Task: estimate the harmonic transition-state theory on optB88-vdW//rev-vdW-DF2 result for the reaction SiH4* → SiH3* + H* on Mo(110) precovered with 10.7 Si per nm² (1.12 nm² cell) (remark: the same calculation in rev-vdW-DF2 missed its lab check on clean surfaces' barriers).
Answer: log10 of the forward rate constant in s⁻¹ (200 °C) 8.1, log10 of the forward rate constant in s⁻¹ (300 °C) 8.6, log10 of the forward rate constant in s⁻¹ (400 °C) 9.0, log10 of the backward rate constant in s⁻¹ (300 °C, per site at unit coverages) 1.9 and log10 of the reaction probability per collision from the gas (300 °C) -2.6

Q: What does harmonic transition-state theory on r2SCAN+rVV10//rev-vdW-DF2 give for the cleavage of adsorbed CH₃NC(CH₃)(O)NCH₃ into a surface-bound N,N'-dimethylacetamidinate ligand and one oxygen adatom on Ru(10-11) (Me-amd: N,N'-dimethylacetamidinate) (remark: the same calculation in rev-vdW-DF2 missed its lab check on barriers)?
A: The log10 of the forward rate constant in s⁻¹ (200 °C) is 8.7, the log10 of the forward rate constant in s⁻¹ (300 °C) is 9.5, the log10 of the forward rate constant in s⁻¹ (400 °C) is 10.1 and the log10 of the backward rate constant in s⁻¹ (300 °C, per site at unit coverages) is -2.3.